First-principles data

r2SCAN run on monoclinic Ti2CN (C2/m), under uniaxial strain of -1.5% in the [100] direction finished: calculated band-gap energy = 0.0 eV
HSE06 run on orthorhombic MnCo3Pd (Imm2), biaxially strained by -3.6% in the (010) plane finished: calculated band-gap energy = 0.0 eV
r²SCAN0 run on BaSrIn2Al2Te8 (P422) finished: calculated band-gap energy = 2.4 eV
PBEsol run on monoclinic Ca3Ga4Si2 (C2/m), under uniaxial strain of -1% in the [100] direction finished: calculated band-gap energy = 0.0 eV
HSE12 run on tetragonal Rh4Cu2In2BC (I4/mmm), [110]–[001] shear strain: +6.75% finished: calculated band-gap energy = 0.0 eV
B3LYP run on Cd6S5Te (R3) finished: calculated band-gap energy = 2.1 eV
HSE06 run on orthorhombic Cs2CuMnI5Cl (Fmm2), all spins aligned parallel finished: calculated band-gap energy = 0.8 eV
HSE06 run on monoclinic BaSnCuSe3 (P2_1/m), biaxially strained by -1% in the (010) plane finished: calculated band-gap energy = 0.0 eV